DFT results

compound, symmetry, case, functional, remark, result
2H-tungsten disulfide, -, "carbon incorporated on the sulfur sublattice next to carbon incorporated on the sulfur sublattice, 2H polytype, at the measured lattice, charge -2, D3h symmetry, local vibrational mode: the 4th highest of 5, shared by the defect's C and C", DFT (r2SCAN), -, ω_harm 482 cm-1; wavenumber ν̃ in the harmonic approximation with both defect C atoms labelled with C-13 instead of C-12 468 cm-1
an Al vacancy near the interface of pseudomorphic Al0.5Ga0.5N on GaN(0001), -, "4.1 Å into the Al0.5Ga0.5N from interface 1, the Ga face, (0001), of GaN against Al0.5Ga0.5N, at a site bonded to 4 N", TASK, one site in one model; a broken-symmetry spin state; the same calculation in HSE06 missed its lab check, U_eff (q = 0) 0.84 eV
beta-silicon nitride, -, "phosphorus incorporated on the silicon sublattice next to hafnium incorporated on the silicon sublattice, charge 0, spin 1/2, about C1 symmetry, nucleus: Si with 4 N at 1.68 to 1.76 Å, 2.93 Å from the atom with the most spin", DD-PBE0 on HSE06 geometries, this charge is never the stable one, spin density integrated over the atom's Voronoi cell 0.071 electrons
InAl3P4, P-43m, "Sn on P's site, an ordered alloy", hybrid DFT (HSE06), a charge may not be stable; the host's gap may be too narrow; not checked against measurements, double donor level (2+/+) above Ev 0.14 eV; double donor level (2+/+) below Ec 2.26 eV
cubic indium(III) oxide, -, "gallium incorporated on the indium sublattice next to carbon incorporated on the oxygen sublattice, charge +2, C1 symmetry, local vibrational mode: the 3rd highest of 3 found about its light atoms, mainly a stretch of Ga-C", DFT (r2SCAN), -, mode kinetic energy fraction on O at 1.27 Å from the defect C atom (higher value of 2 such neighbors) 0.36; fractional contribution to the mode's kinetic energy from the smaller contributor of 2 oxygen atoms 1.27 Å from the defect's carbon 0.35; fractional contribution of the defect's carbon atom to the kinetic energy of the mode 0.26; kinetic energy distribution (KED) fraction for one gallium atom 1.90 Å from the defect's carbon 0.03; vibration angle of the defect's C atom from a ⟨100⟩ direction 13 degrees
zinc-blende gallium phosphide, "F4̄3m, cubic", "gallium-site vacancy next to sulfur incorporated on the phosphorus sublattice, global-minimum configuration found for each charge state", DD-r2SCAN, not checked against measurements, "relaxation volume for q = -2, EF at the VBM -10.9 Å³; relaxation volume in charge state -2 with the Fermi level at the conduction band minimum -5.2 Å³; slope of defect formation energy vs. (001) biaxial tensile strain, charge state -2, Fermi level at VBM 71 meV/%; lowest slope of formation energy vs. tensile strain among defect orientations, uniaxial stress along [110], charge -2, Fermi level at the valence band maximum 32 meV/%; upper limit over orientations of the formation energy vs. tensile strain slope, uniaxial stress along [110], charge -2, Fermi energy at the valence band edge 37 meV/%"
Cu (copper), "Fm3̄m, cubic", "ordered alloy formed by replacing 1 out of every 16 Cu atoms with Cr, neutral Cu₁₅Cr cell with Im-3m symmetry, [110] tension, lateral contraction and shears free to relax", DFT-PBEsol, -, true tensile stress at 8.8% strain 5.28 GPa; true tensile stress at 10% strain 4.66 GPa
interstitial Co inside the layer in free-standing monolayer 1T-HfS2, -, -, hybrid DFT (HSE06), the same atoms are lower as another defect; not checked against measurements, binding energy of the free neutral atom to the sheet (positive if bound) 2.20 eV
"bare Ru(101̄0) following fluorine adsorption, 4.4 × 10¹⁴ cm⁻² F added", -, "removal of one surface atom as Ru(g), 0.92 nm² surface cell", rev-vdW-DF2//r2SCAN+rVV10, not checked against measurements; an upper bound; its electronic state is in doubt; r2SCAN+rVV10's magnetism here may be an artefact, "ΔE_rem (minimum over sites found, any ligands supplied by the surface) 8.13 eV"
amorphous Hf₄₁Si₁₁N₄₈ with one Hf atom replaced by Ru, -, "sample mean, one value per site", RPBE on r2SCAN geometries, not checked against measurements; a learned potential made the glass; some hops don't start from their lowest state; the electronic state varies in some hops; sites were chosen for an easy hop of the host's atom, "Ea(vacancy hop) − Ea(Hf self-hop), from barrier difference minus vacancy binding -0.27 eV"
wurtzite GaN, P63mc, "Cr on Ga's site, neutral, 3 unpaired electrons, 1e20 defects/cm³", PBEsol (partly with r2SCAN force constants) + T-matrix and Boltzmann transport, "the same calculation in r2SCAN missed its lab check; leaves out scattering by the defect's spin or reorientation; from a small supercell, whose images affect the defect strongly; the force constants are rough; sensitive to a small gap between the defect's levels", mean phonon-defect scattering rate τ⁻¹ at 1 THz from the mass perturbation VM alone 0.0031 ns⁻¹; mean phonon-defect scattering rate τ⁻¹ at 1.5 THz from the mass perturbation VM alone 0.016 ns⁻¹; mean phonon-defect scattering rate τ⁻¹ at 2 THz from the mass perturbation VM alone 0.053 ns⁻¹; mean phonon-defect scattering rate τ⁻¹ at 3 THz from the mass perturbation VM alone 0.31 ns⁻¹; mean phonon-defect scattering rate τ⁻¹ at 4 THz from the mass perturbation VM alone 1.5 ns⁻¹; mean phonon-defect scattering rate τ⁻¹ at 6 THz from the mass perturbation VM alone 10 ns⁻¹
wurtzite aluminum nitride, "P6₃mc, hexagonal", "aluminum-site vacancy next to zinc incorporated on the aluminum sublattice, total magnetic moment 2 μB for q = 0 and 3 μB for q = -1", HISS, the spin is unsure; may be a broken-symmetry spin state; such values missed their lab check, "photon energy of vertical emission on electron capture at charge 0, if radiative 3.79 eV; vertical excitation energy from the defect level to the CBM, initial charge state -1 5.29 eV; vertical photoluminescence energy for hole capture at charge -1 1.33 eV; optical ionization energy (vertical) for hole detrapping from charge 0 2.83 eV"
(2×1) Si₀.₅Ge₀.₅(100) with one hydrogen atom chemisorbed on each atom of the surface dimers, -, "etch step (*Ge)2(*GeH)SiH + H2O2(g) → (*Ge)(*GeH)SiH(OH) + *Ge(OH) (H2O2 breaking the Si-Ge back bond), Si site with initial bond lengths Si-H 1.49 Å and Si-Ge 2.38, 2.39, 2.45 Å, breaking the 2.39 Å bond, 1.22 nm² cell", r2SCAN+rVV10, not checked against measurements; one random arrangement of the alloy, pre-reaction adsorption energy (negative = favorable) -0.32 eV; energy change on forming the product from the separated reactants -3.75 eV
rutile TiO2, P42/mnm, "Rh on Ti's site, net spin 3 μB at charge +2 and 2 μB at charge +1", hybrid DFT (HSE06), depends on the cell's size; the host also self-traps holes; such energies were too low in their lab check, optical ionization energy (vertical) for hole detrapping from charge +2 1.25 eV
gaseous Cr(C2H4)(CO)4, -, name: tetracarbonyl(ethylene)chromium, ωB97M-V//ωB97X-D3(BJ), not checked against measurements; far from the other functionals; the double hybrid and the other functionals disagree; a ground state's spin is unsure, ionization energy (adiabatic) 6.96 eV
Ga7AlAs8, F-43m, "K on Al's site, an ordered alloy", DFT (r2SCAN), -, number of unpaired electrons per defect of charge 0 0.0; number of unpaired electrons per defect of charge -1 1; number of unpaired electrons per defect of charge -2 0.0
Ga3AlP4, P-43m, "H on P's site, an ordered alloy", DFT (r2SCAN), -, number of unpaired electrons per defect of charge +2 0.0; number of unpaired electrons per defect of charge 0 0.0; number of unpaired electrons per defect of charge -1 1; number of unpaired electrons per defect of charge -2 0.0; μ_H in the PAW sphere at defect charge state q = -1 0.00 μB
oxygen interstitial close to the amorphous HfO₂/amorphous In₂O₃ interface, -, "0.0 Å into the amorphous HfO2 from interface 1, bonded to 1 Hf + 2 O at charge +2, bonded to 2 Hf + 1 In at charge -2, Fermi level at the VBM of amorphous In2O3, against O2 molecules", DFT (r2SCAN), one site in one model; not checked against measurements, formation energy of the +1 charge state 0.54 eV; formation energy of the 0 charge state 0.77 eV; formation energy of the -2 charge state 2.76 eV
Co/Si-terminated CoSi₂(110): SiI₃OC(CH₃)(CHC(CH₃)(O))* -> acac* + SiI₃*, -, acac: acetylacetonate, rev-vdW-DF2, "not checked against measurements; a lower, chelated state may have been missed", ΔE of reaction with adsorbates at infinite separation -1.09 eV
"initially bare diamond(100), with symmetric dimers (2×1), after adsorbing 7.9 HCl per nm²", -, "reaction HCl(g) → HCl(surface, split or whole), 1.01 nm² cell", RPBE//r2SCAN+rVV10, r2SCAN+rVV10 missed its lab check on metals; r2SCAN+rVV10's magnetism here may be an artefact, "coverage-averaged reaction energy, 0 → this coverage -2.42 eV; interval-averaged reaction energy (coverage from 4.0/nm² to the current coverage) -2.11 eV"
TiCl₄ + HBr → TiBrCl₃ + HCl (gas-phase protonolysis), -, -, transition-state theory with Eckart tunneling on ωB97M-V//ωB97X-D3(BJ), this method missed its lab check on rates, log10 of the fraction of collisions leading to reaction at 100 °C (high-pressure limit) -11.9; log10 of the fraction of collisions leading to reaction at 200 °C (high-pressure limit) -10.0; log10 of the fraction of collisions leading to reaction at 300 °C (high-pressure limit) -8.7; log10 of the fraction of collisions leading to reaction at 400 °C (high-pressure limit) -7.8
"Ca/Sn co-doped zinc-blende GaN (8.33% Ca and 8.33% Sn, as fractions of cation sites)", -, "fully relaxed, single Ga₄₀Ca₄Sn₄N₄₈ SQS", r2SCAN+rVV10, -, effective coordination of Ga atoms 4.0; mean bond distance of Ga to its bonded neighbours 1.954 Å; effective coordination of Sn atoms 4.0; mean bond distance of Sn to its bonded neighbours 2.058 Å; effective coordination of Ca atoms 4.0; mean bond distance of Ca to its bonded neighbours 2.251 Å
a single Mg adatom at an A step (with a square microfacet) of Al(111), -, -, RPBE, the same calculation in r2SCAN+rVV10 missed its lab check on metal adatoms, "Ead at the lower side of the step edge (isolated-atom reference, negative = stable) -1.389 eV"
orthorhombic Ni₂Si (dinickel silicide), "Pnma, orthorhombic", titanium incorporated on the silicon sublattice, RPBE on r2SCAN geometries, not checked against measurements, heat of solution of titanium (references: bulk Ti and bulk Si) 0.52 eV